r²SCAN molecular dynamics run on initially bare W(110), then modified (added H: 21.2 per nm²), recoil ejection of W from the surface, kick along the outward normal to the W atom, which has 10 W-W and 4 W-H bonds to the surface and lies 1.21 Å below the highest atom, 0.85 nm² cell at 0 K, one trajectory after a recoil of 10.82 eV finished: ejection angle from the surface normal as the WH4 clears the surface = 1 °, lateral KE of the ejected WH4 as it comes clear = 0.00 eV, kinetic part of the WH4 rovibrational energy at escape = 0.45 eV, Ek(slab) when the WH4 gets clear of the surface = 1.14 eV, Δr_max of the slab atoms as the ejected WH4 comes clear = 2.74 Å
r²SCAN molecular dynamics run on originally bare monoclinic HfO2(-111) on which O has been replaced by 2 Cl at 3.1 per nm², recoil ejection of Hf from the surface, kick along the outward normal to the Hf atom, which has 4 Hf-O and 2 Hf-Cl bonds to the surface and lies 2.33 Å below the highest atom, 1.31 nm² cell at 0 K, one trajectory after a recoil of 21.91 eV (remark: may be off, as the trajectory didn't conserve energy well) finished: ejection angle from the surface normal as the HfCl2O clears the surface = 57 °, lateral KE of the ejected HfCl2O as it comes clear = 1.34 eV, kinetic part of the HfCl2O rovibrational energy at escape = 2.31 eV, Ek(slab) when the HfCl2O gets clear of the surface = 4.62 eV, Δr_max of the slab atoms as the ejected HfCl2O comes clear = 1.92 Å
r²SCAN molecular dynamics run on H-passivated Si(111) (one H per top-layer Si) after substitution of I for H at 7.8 nm⁻², recoil ejection of SiI from the surface, kick along the outward normal to the group SiI as a whole, which has 3 Si-Si bonds to the surface and whose Si lies 2.45 Å below the highest atom, 1.15 nm² cell at 0 K, one trajectory after a recoil of 29.07 eV finished: off-normal flight angle at the point of Si escape = 7 °, lateral kinetic energy of the Si atom as it clears the surface = 0.02 eV, slab kinetic energy as the Si atom clears the surface = 1.04 eV, largest substrate-atom displacement u_max at the instant the emitted Si gets clear = 0.51 Å